Task: estimate the GGA-PBEsol result for interstitial Pt in PtAl2 (space group Fm-3m) (remark: not checked against measurements).
Answer: effective formation energy (stoichiometric crystal at 300 °C) 0.36 eV

Q: What does RPBE give for atomic Al(ads) on the Al/Ni-terminated (110) plane of CsCl-type NiAl (ideal bulk termination) (remark: not checked against measurements)?
A: The effective formation energy (against the bulk, stoichiometric crystal at 300 °C) is 1.16 eV.